At the LAK on r2SCAN geometries level, an O atom (bonded to 1 Ga and 3 Zn; 2.26 Å from the defect) at an O vacancy (charge +2; the missing O was bonded to 1 In, 1 Ga and 2 Zn; nearest metals Ga at 2.0 Å, Zn at 2.1 Å, Zn at 2.2 Å, In at 2.4 Å and Ga at 3.5 Å) in amorphous InGaZnO4 (remark: such values missed their lab check; a learned potential made the glass) shows a ¹⁷O NMR quadrupolar coupling parameter C_Q of -3.16 MHz.

At the HSE06 on r2SCAN geometries level, an O atom (bonded to 4 Zn; 3.12 Å from the defect) at interstitial H (charge -1; as a hydroxyl; nearest metals Ga at 2.3 Å, Ga at 2.5 Å, Ga at 2.6 Å, Zn at 3.1 Å and Zn at 3.1 Å) in a-Ga-Zn-O (cation ratio Ga:Zn = 1:2) (remark: such values missed their lab check; a learned potential made the glass; metals trap two of the electrons, and in HSE06 such forms are almost never as stable as charge +1) shows a ¹⁷O NMR quadrupolar coupling parameter C_Q of 4.99 MHz.

According to r2SCAN meta-GGA, an O atom (bonded to 2 In and 2 Zn at 1.97 to 2.41 Å) in amorphous mixed oxide of indium, gallium and zinc in the atomic proportions 5:1:6 (non-defective cell, melt-quench realization 4) (remark: such values missed their lab check; a learned potential made the glass) has a ¹⁷O NMR quadrupolar coupling parameter C_Q of 3.31 MHz and an asymmetry parameter of the nuclear quadrupole interaction of 0.55.

At the HSE06 on r2SCAN geometries level, an O atom (bonded to 2 Ga and 1 Zn; 3.04 Å from the defect) at interstitial H (charge -1; as H on metal; nearest metals Ga at 1.6 Å, Zn at 1.8 Å, Ga at 2.9 Å, Ga at 3.2 Å and Zn at 3.2 Å) in amorphous Ga-Zn oxide (Ga:Zn = 2:1) (remark: such values missed their lab check; a learned potential made the glass; usually not the lowest form at this charge; includes a lasting rearrangement of the glass) shows a ¹⁷O NMR quadrupolar coupling parameter C_Q of 5.11 MHz.

According to r2SCAN meta-GGA, an O atom (bonded to 2 In and 1 Ga; 3.19 Å from the defect) (the lower in coupling of 2 such) at an O vacancy (charge 0; the missing O was bonded to 3 In and 1 Ga; nearest metals In at 1.9 Å, In at 2.2 Å, In at 2.5 Å, Ga at 3.1 Å and Ga at 3.5 Å) in amorphous In-Ga oxide (In:Ga = 3:1) (remark: such values missed their lab check; a learned potential made the glass; it may ionize in a larger cell; includes a lasting rearrangement of the glass) has a ¹⁷O NMR quadrupolar coupling parameter C_Q of 4.68 MHz and an asymmetry parameter of the nuclear quadrupole interaction of 0.58.

According to LAK on r2SCAN geometries, an O atom (bonded to 3 Zn; 3.21 Å from the defect) at an O vacancy holding one H (charge +1; as H on metal; the missing O was bonded to 2 Ga and 2 Zn; nearest metals Ga at 1.9 Å, Zn at 2.1 Å, Zn at 2.5 Å, Ga at 3.0 Å and Zn at 3.1 Å) in amorphous mixed oxide of indium, gallium and zinc in the atomic proportions 1:3:6 (remark: such values missed their lab check; a learned potential made the glass) has a ¹⁷O NMR quadrupolar coupling parameter C_Q of 4.36 MHz.

At the LAK on r2SCAN geometries level, an O atom (bonded to 2 Ga and 1 Zn at 1.84 to 1.98 Å) in amorphous In-Ga-Zn oxide (In:Ga:Zn = 1:2:1) (defect-free, quenched sample 2) (remark: such values missed their lab check; a learned potential made the glass) shows a ¹⁷O NMR quadrupolar coupling parameter C_Q of 4.79 MHz.

According to r2SCAN with semicore states, an O atom (bonded to 4 In at 2.15 to 2.42 Å) in amorphous mixed oxide of indium, gallium and zinc in the atomic proportions 10:1:1 (non-defective cell, melt-quench realization 1) (remark: such values missed their lab check; a learned potential made the glass) has a ¹⁷O NMR quadrupolar coupling parameter C_Q of -3.40 MHz.

At the r2SCAN with semicore states level, an O atom (bonded to 2 Ga and 1 Zn at 1.83 to 1.93 Å) in amorphous mixed oxide of indium, gallium and zinc in the atomic proportions 2:1:1 (non-defective cell, melt-quench realization 6) (remark: such values missed their lab check; a learned potential made the glass) shows a ¹⁷O NMR quadrupolar coupling parameter C_Q of 6.54 MHz.

According to LAK on r2SCAN geometries, an O atom (bonded to 1 In and 2 Ga; 3.87 Å from the defect) at an O vacancy holding two H (charge +2; as one H on metal and a hydroxyl; the missing O was bonded to 1 In, 1 Ga and 2 Zn; nearest metals Ga at 1.7 Å, Zn at 2.1 Å, Zn at 2.3 Å, In at 2.8 Å and Ga at 3.5 Å) in amorphous In-Ga-Zn oxide (In:Ga:Zn = 1:3:2) (remark: such values missed their lab check; a learned potential made the glass) has a ¹⁷O NMR quadrupolar coupling parameter C_Q of 3.94 MHz.

According to r2SCAN meta-GGA, an O atom (bonded to 2 Ga and 1 Zn; 3.15 Å from the defect) at an O vacancy holding one H (charge +1; as H on metal; the missing O was bonded to 2 Ga and 2 Zn; nearest metals Ga at 1.8 Å, Zn at 2.0 Å, Ga at 2.5 Å, Zn at 2.7 Å and Zn at 2.9 Å) in a-Ga-Zn-O (cation ratio Ga:Zn = 1:1) (remark: such values missed their lab check; a learned potential made the glass) has a ¹⁷O NMR quadrupolar coupling parameter C_Q of 5.30 MHz and an asymmetry parameter of the nuclear quadrupole interaction of 0.74.

At the HSE06 on r2SCAN geometries level, an O atom (bonded to 3 In; 3.98 Å from the defect) at interstitial H (charge +1; as a hydroxyl; nearest metals In at 2.7 Å, In at 2.7 Å, In at 2.8 Å, In at 3.1 Å and In at 3.3 Å) in amorphous In₂O₃ (remark: such values missed their lab check; a learned potential made the glass; includes a lasting rearrangement of the glass) shows a ¹⁷O NMR quadrupolar coupling parameter C_Q of 4.83 MHz.

According to r2SCAN meta-GGA, an O atom (bonded to 2 In and 2 Ga at 1.91 to 2.16 Å) in a-In-Ga-O (cation ratio In:Ga = 1:1) (non-defective cell, melt-quench realization 3) (remark: such values missed their lab check; a learned potential made the glass) has a ¹⁷O NMR quadrupolar coupling parameter C_Q of 2.56 MHz and an asymmetry parameter of the nuclear quadrupole interaction of 0.32.

At the LAK on r2SCAN geometries level, an O atom (bonded to 2 Ga and 1 Zn; 2.69 Å from the defect) at interstitial H (charge -1; as H on metal; nearest metals In at 1.8 Å, Ga at 2.3 Å, Ga at 2.7 Å, Zn at 2.8 Å and Zn at 3.0 Å) in amorphous mixed oxide of indium, gallium and zinc in the atomic proportions 4:2:3 (remark: such values missed their lab check; a learned potential made the glass; usually not the lowest form at this charge) shows a ¹⁷O NMR quadrupolar coupling parameter C_Q of 5.12 MHz.

According to LAK on r2SCAN geometries, an O atom (bonded to 2 Ga and 1 Zn; 2.64 Å from the defect) at an O vacancy holding one H (charge +1; as H on metal; the missing O was bonded to 2 In and 2 Ga; nearest metals Ga at 1.8 Å, Ga at 2.0 Å, In at 2.3 Å, In at 2.4 Å and Ga at 3.4 Å) in amorphous mixed oxide of indium, gallium and zinc in the atomic proportions 4:1:1 (remark: such values missed their lab check; a learned potential made the glass) has a ¹⁷O NMR quadrupolar coupling parameter C_Q of 3.81 MHz.

At the LAK on r2SCAN geometries level, an O atom (bonded to 2 In, 1 Ga and 1 Zn; 2.92 Å from the defect) at interstitial H (charge -1; as H on metal; nearest metals Zn at 1.8 Å, In at 1.9 Å, Zn at 2.4 Å, In at 3.3 Å and Zn at 3.4 Å) in amorphous mixed oxide of indium, gallium and zinc in the atomic proportions 2:1:2 (remark: such values missed their lab check; a learned potential made the glass; usually not the lowest form at this charge) shows a ¹⁷O NMR quadrupolar coupling parameter C_Q of -1.88 MHz.

At the r2SCAN meta-GGA level, an O atom (bonded to 1 In and 2 Ga; 3.29 Å from the defect) at interstitial H (charge +1; as a hydroxyl; nearest metals In at 2.5 Å, Zn at 2.5 Å, Zn at 2.5 Å, Ga at 2.9 Å and In at 3.2 Å) in amorphous mixed oxide of indium, gallium and zinc in the atomic proportions 1:1:2 (remark: such values missed their lab check; a learned potential made the glass) shows a ¹⁷O NMR quadrupolar coupling parameter C_Q of 5.03 MHz and an asymmetry parameter of the nuclear quadrupole interaction of 0.54.

According to LAK on r2SCAN geometries, an O atom (bonded to 4 Zn; 3.23 Å from the defect) at an O vacancy holding one H (charge -1; as H on metal; the missing O was bonded to 1 In, 2 Ga and 1 Zn; nearest metals Ga at 1.3 Å, In at 1.7 Å, Zn at 2.7 Å, Ga at 3.1 Å and Zn at 3.3 Å) in amorphous mixed oxide of indium, gallium and zinc in the atomic proportions 2:1:3 (remark: such values missed their lab check; a learned potential made the glass; metals trap two of the electrons, and in HSE06 such forms are almost never as stable as charge +1) has a ¹⁷O NMR quadrupolar coupling parameter C_Q of 2.39 MHz.

At the LAK on r2SCAN geometries level, an O atom (bonded to 3 In; 3.15 Å from the defect) at an O vacancy holding two H (charge 0; as two H on metals; the missing O was bonded to 4 In; nearest metals In at 2.1 Å, In at 2.1 Å, In at 2.3 Å, In at 2.5 Å and In at 3.5 Å) in a-In-Zn-O (cation ratio In:Zn = 1:1) (remark: such values missed their lab check; a learned potential made the glass; includes a lasting rearrangement of the glass) shows a ¹⁷O NMR quadrupolar coupling parameter C_Q of 2.98 MHz.

According to LAK on r2SCAN geometries, an O atom (bonded to 3 In and 1 Ga; 2.90 Å from the defect) at interstitial H (charge -1; as H on metal; nearest metals In at 1.9 Å, In at 2.0 Å, Zn at 2.5 Å, Ga at 2.7 Å and Zn at 3.1 Å) in amorphous mixed oxide of indium, gallium and zinc in the atomic proportions 2:2:1 (remark: such values missed their lab check; a learned potential made the glass; usually not the lowest form at this charge; includes a lasting rearrangement of the glass) has a ¹⁷O NMR quadrupolar coupling parameter C_Q of 1.55 MHz.

According to LAK on r2SCAN geometries, an O atom (bonded to 3 In and 1 Zn; to 4 In and 1 Zn without the defect; 2.93 Å from the defect) at interstitial H (charge -1; as a hydroxyl; nearest metals Zn at 2.4 Å, Zn at 2.5 Å, In at 2.7 Å, In at 2.7 Å and In at 3.5 Å) in amorphous In-Zn oxide (In:Zn = 5:1) (remark: such values missed their lab check; a learned potential made the glass; it may ionize in a larger cell; metals trap two of the electrons, and in HSE06 such forms are almost never as stable as charge +1; includes a lasting rearrangement of the glass; the sign means little, as η is near 1) has a ¹⁷O NMR quadrupolar coupling parameter C_Q of -1.16 MHz.

At the HSE06 on r2SCAN geometries level, an O atom (neighbours Ga at 1.84 Å (which has 4 O), Ga at 1.91 Å (3 O), In at 2.16 Å (6 O); 3.09 Å from the defect) at an O vacancy (charge 0; the missing O was bonded to 2 In, 1 Ga and 1 Zn; nearest metals Ga at 1.7 Å, Zn at 1.7 Å, In at 2.5 Å, In at 3.0 Å and Ga at 3.5 Å) in amorphous In-Ga-Zn oxide (In:Ga:Zn = 5:1:3) (remark: such values missed their lab check; a learned potential made the glass) shows a ¹⁷O NMR quadrupolar coupling parameter C_Q of 5.15 MHz and an asymmetry parameter of the nuclear quadrupole interaction of 0.51.

At the r2SCAN with semicore states level, an O atom (bonded to 1 In and 2 Ga at 1.84 to 2.07 Å) in a-In-Ga-O (cation ratio In:Ga = 2:1) (non-defective cell, melt-quench realization 1) (remark: such values missed their lab check; a learned potential made the glass) shows a ¹⁷O NMR quadrupolar coupling parameter C_Q of 5.26 MHz.

According to r2SCAN meta-GGA, an O atom (bonded to 3 In; 2.74 Å from the defect) at an O vacancy holding one H (charge +1; as H on metal; the missing O was bonded to 3 In; nearest metals In at 1.8 Å, In at 2.1 Å, In at 3.5 Å, In at 3.6 Å and In at 3.6 Å) in amorphous In-Zn oxide (In:Zn = 2:1) (remark: such values missed their lab check; a learned potential made the glass; includes a lasting rearrangement of the glass) has a ¹⁷O NMR quadrupolar coupling parameter C_Q of 5.34 MHz and an asymmetry parameter of the nuclear quadrupole interaction of 0.70.